DFT results

r²SCAN+D3 predicts that V₂CAs in P6₃/mmc has a spin contribution to the V magnetic moment of 0.00 Bohr magnetons.

vdW-DF3-opt2 gives B2 ZrIr a net spin moment of 0.00 μB/atom.

When CeFe4P12 (Im-3) is measured, the bulk modulus is 162 GPa (filled skutterudite, high-pressure X-ray diffraction). rev-vdW-DF2 gives filled skutterudite CeFe4P12 in Im-3 a bulk elastic modulus of 163 GPa.

PBE0 predicts that lead sesquioxide (Pb₂O₃) in P2₁/c (r2SCAN-optimized structure) has a theoretical direct band gap of 2.86 eV.